a film of γ-Bi2MoO6(110) on anti-PbCl2-type Cs2S(001) was studied in r2SCAN+rVV10, where its work of separation equals 1.09 J/m², its shortest distance across equals 2.57 Å and its interface dipole equals 2.11 eV. Within r²SCAN, GaN with an amorphous Ga0.8Zn0.2O1.4 overlayer (remark: a learned potential made the glass) is found to have an insulator density of 4.822 g/cm³ and an insulator's optical permittivity of 3.354. I4/mmm La2O2Te(101) on F-43m AlAs(110) was studied in r2SCAN+rVV10 with HSE06 band edges, where its valence offset (film less substrate) equals 1.60 eV and its conduction offset (film less substrate) equals 2.24 eV. Within r²SCAN, ruthenium containing dissolved germanium at 800 kelvin is found to have a free energy of segregation to grain boundaries of -0.711 eV, a segregation energy at the deepest site of -0.910 eV and a volume added per dissolved atom of 0.906 Å³. Within r2SCAN+rVV10 with HSE06 band edges, Rh(111) on La2SiO5(−101) (X1 oxyorthosilicate structure) is found to have an electron barrier of 3.21 eV. Within r²SCAN, the VH2/GaAs(110) interface is found to have an interface energy of 1.07 J/m². Within r2SCAN+rVV10 with HSE06 band edges, the trigonal Ge2Sb2Te5(0001)/hexagonal WSe2(0001) heterointerface is found to have a valence offset (film less substrate) of 0.33 eV and a conduction offset (film less substrate) of -0.75 eV. Ga(010) bonded to LiTaO3(10−10) (lithium niobate type) was studied in r2SCAN+rVV10 with HSE06 band edges, where its electron barrier equals 1.22 eV. Pt(111) bonded to CaWO4(112) (scheelite type) was studied in r2SCAN+rVV10, where its spacing equals 1.90 Å. the perovskite LaLuO3(001)/hexagonal CaTa4O11(10-12) heterointerface was studied in r2SCAN+rVV10 with HSE06 band edges, where its valence offset (film less substrate) equals 0.29 eV and its conduction offset (film less substrate) equals 1.90 eV. cubic LaPb3(111) deposited on cubic Ge(111) was studied in r2SCAN+rVV10 with HSE06 band edges (remark: this method failed a lab check: a barrier's change between two metals on one substrate), where its electron barrier equals 0.54 eV and its hole barrier equals 0.13 eV. a film of rhombohedral Pt3Te4(0001) on orthorhombic MgB7(001) was studied in r2SCAN+rVV10, where its shortest distance across equals 2.24 Å and its interface dipole equals 1.01 eV. Within r2SCAN+rVV10, Rh(001) bonded to ThO2(110) (fluorite type) is found to have a spacing of 2.20 Å. the YPt2/Si(100) interface was studied in r²SCAN, where its interface energy equals 0.11 J/m². the interface of BaSn0.5Ti0.5O3 with BaSnO3, pseudomorphic on BaSnO3(001) was studied in a dielectric-dependent hybrid + spin-orbit coupling, where its hole barrier from the first layer into the second equals 0.345 eV, its computed first layer's gap equals 4.557 eV and its computed second layer's gap equals 3.031 eV. Within r2SCAN with hybrid band edges, amorphous Si1O0.44N1.04 on GaP (remark: a learned potential made the glass; this method failed its lab check) is found to have an electron barrier of 2.337 eV and a hole barrier of 1.214 eV.